Crystal & Space group & System & Theory & Remark & Result \\
\hline
Cd$_{2}$SeTe & I$\bar{4}$2d & In$_{Cd}$ & DFT-HSE06 & - & transition level above valence band (+1/0) 1.45 eV; transition level below conduction band (+1/0) 0.01 eV \\
silver gold indium oxide (AgAuIn$_{2}$O$_{4}$) & P$\bar{6}$m2 & V$_{Ag}$ & r²SCAN with HSE06 band edges & - & transition level above valence band (0/-1) 0.12 eV; transition level below conduction band (0/-1) 0.61 eV \\
magnesium monoxide (MgO) & - & V$_{Mg}$-B$_{Mg}$ complex & DFT-r2SCAN & at or just beyond a band edge in HSE06 & transition level above valence band (-1/-3) 5.99 eV \\
aluminium nitride (AlN) & - & H$_{i}$-Hf$_{Al}$ complex & DFT-r2SCAN & - & transition level above valence band (+2/0) 1.77 eV; transition level above valence band (0/-1) 4.84 eV \\
InGaZnO4 & P2/m & W on In's site next to interstitial F, an ordered alloy & DFT-HSE06 & - & transition level above valence band (+2/+1) 2.31 eV; transition level below conduction band (+2/+1) 0.67 eV \\
AsIn$_{4}$P$_{3}$ & P$\bar{4}$3m & V$_{P}$ & r²SCAN+rVV10 with HSE06 band edges & - & transition level above valence band (+1/-1) 0.68 eV; transition level below conduction band (+1/-1) 0.46 eV \\
AsCsSe$_{2}$ & Pbca & As$_{i}$ & r²SCAN+rVV10 with HSE06 band edges & further charges may be stable; From another starting structure this defect rearranged the whole cell, so a lower form exists, its energies are upper limits, and its levels may be wrong & transition level above valence band (+1/-1) 0.81 eV; transition level below conduction band (+1/-1) 1.19 eV \\
Sm(SeO$_{3}$)Cl & Pnma & Ce substituting for Sm & DFT-HSE06 & 4f levels left out & transition level above valence band (+1/0) 1.65 eV; transition level below conduction band (+1/0) 4.39 eV; transition level above valence band (0/-2) 4.81 eV; transition level below conduction band (0/-2) 1.23 eV; transition level above valence band (-2/-3) 5.56 eV; transition level below conduction band (-2/-3) 0.48 eV \\